Simulation summary

Q: What does PBEsol on HSE06 geometries give for Ga on Al's site next to Si on Al's site in α-Al2O3 (space group R-3c) (charge 0, spin 1/2, about C3 symmetry, nucleus: O with 4 Al at 1.82 to 2.02 Å, 4.17 Å from the atom with the most spin, mean of 3 alike) (remark: this charge is never the stable one)?
A: The isotropic hyperfine interaction with the oxygen-17 nucleus is -12.9 MHz, the ¹⁷O dipolar hyperfine coupling T (A∥ = a_iso + 2T) is -0.71 MHz and the net spin within the atom's Voronoi cell is 0.006 electrons.

Q: What does HSE06 hybrid DFT give for a Zn-on-La substitution in A-lanthanum sesquioxide (charge -2, spin 1/2, about Cs symmetry, nucleus: O with 4 La at 2.35 to 2.41 Å, 3.75 Å from the atom with the most spin) (remark: this charge is never the stable one)?
A: The isotropic hyperfine interaction with the oxygen-17 nucleus is -7.17 MHz, the ¹⁷O dipolar hyperfine coupling T (A∥ = a_iso + 2T) is -3.45 MHz, the ¹⁷O quadrupole coupling constant is -0.22 MHz, the asymmetry of the EFG tensor is 0.28, the net spin within the atom's Voronoi cell is 0.052 electrons and the s-projected spin magnetization within the atom's PAW sphere is 0.001 electrons.

Q: What does PBEsol on HSE06 geometries give for an Al-on-Ge substitution adjacent to an Al-on-Ge substitution in rutile germanium(IV) oxide (charge 0, spin 1, about Cs symmetry, nucleus: O with 1 Ge at 1.97 Å and 2 Al at 1.98 to 2.02 Å, with the most spin) (remark: not a gapped ground state in this method)?
A: The isotropic hyperfine interaction with the oxygen-17 nucleus is -10.3 MHz, the ¹⁷O dipolar hyperfine coupling T (A∥ = a_iso + 2T) is -38.0 MHz, the ¹⁷O quadrupole coupling constant is -4.94 MHz and the net spin within the atom's Voronoi cell is 0.510 electrons.

Q: What does PBEsol on HSE06 geometries give for a Ga-on-In substitution adjacent to a F interstitial in bixbyite diindium trioxide (space group #206) (charge 0, spin 1/2, on the In site with 6 O at a mean 2.18 Å, about C1 symmetry, nucleus: O with 1 Ga at 1.95 Å and 2 In at 2.24 to 2.32 Å, with the most spin)?
A: The isotropic hyperfine interaction with the oxygen-17 nucleus is -30.1 MHz, the ¹⁷O dipolar hyperfine coupling T (A∥ = a_iso + 2T) is -101 MHz, the ¹⁷O quadrupole coupling constant is -8.82 MHz and the net spin within the atom's Voronoi cell is 0.669 electrons.